Calculated properties

At the optB88-vdW//rev-vdW-DF2 level, CH adsorbed on the mixed aluminum/cobalt-terminated (110) face of CoAl already covered with 7.7 Al(CH₃) species per square nanometer (lateral cell area: 0.91 nm²) (remark: the same calculation in rev-vdW-DF2 missed its lab check on clean surfaces) shows a ΔE_form (ref. CH₄(g) and H₂(g)) of 1.67 eV and a change in adsorption energy relative to the clean surface (positive = weaker binding) of 0.74 eV. At the optB88-vdW//rev-vdW-DF2 level, SiI₃(ads) on the mixed Ni–Si termination of NiSi(010) (unit cell edges b < a < c) (remark: the same calculation in rev-vdW-DF2 missed its lab check; an adsorbate has partly split; some starts fell apart, so it may be short-lived) shows a ΔE_form with HI, SiH₄ and H₂ gases as the energy reference of -4.08 eV. According to optB88-vdW//rev-vdW-DF2, Al(acac) adsorbed on Al/Ru-terminated RuAl(110) (acac: acetylacetonate) (remark: the same calculation in rev-vdW-DF2 missed its lab check) has a formation energy referenced to solid Al and gas-phase CH₄, H₂O and H₂ of 1.75 eV. At the HSE06 level, a Si vacancy near the SiO₂/Si(001) interface (model 3) (at a depth of 4.9 Å in the Si from interface 1, site bound to 4 Si, Fermi energy at the Si valence band edge, Si as reference state) (remark: one site in one model; a nearby site is lower; a lower state of another sort isn't counted; not checked against measurements) shows an E^f (q = -1) of 4.38 eV.